Calculated properties

We ran HSE06 (partly with r²SCAN force constants) + T-matrix on interstitial Fe in alpha-Al2O3 (R-3c) (neutral, 2 unpaired electrons) (remark: not checked against measurements; leaves out scattering by the defect's spin or reorientation) and found that its lowest-lying phonon scattering resonance frequency, phase-shift derived, sharp or broad is 2.9 THz.

We ran HSE06 (partly with r²SCAN force constants) + T-matrix on a C(Be) center in α-BeO (q = -4, C displaced from the lattice site on relaxation, similar to a vacancy–interstitial complex) (remark: not checked against measurements; the defect's scattering is probably a little low; a charged defect's resonance can depend on the cell's size) and found that its lowest-lying phonon scattering resonance frequency, phase-shift derived, sharp or broad is 5.5 THz.

We ran HSE06 (partly with r²SCAN force constants) + T-matrix on a Bi(Si) center in 4H-SiC (polytype: 4H, site: Si (hexagonal), charge: +1 e) (remark: not checked against measurements; the defect's scattering is probably a little low; a charged defect's resonance can depend on the cell's size; from a small supercell, whose images affect the defect strongly) and found that its lowest-lying phonon scattering resonance frequency, phase-shift derived, sharp or broad is 3.6 THz.

We ran PBEsol (partly with r²SCAN force constants) + T-matrix on a Na(Ga) center in beta-Ga2O3 (defect with net charge -2 on a six-coordinate (octahedral) Ga site) (remark: not checked against measurements; the defect's scattering is probably a little low; a charged defect's resonance can depend on the cell's size) and found that its lowest-lying phonon scattering resonance frequency, phase-shift derived, sharp or broad is 5.1 THz.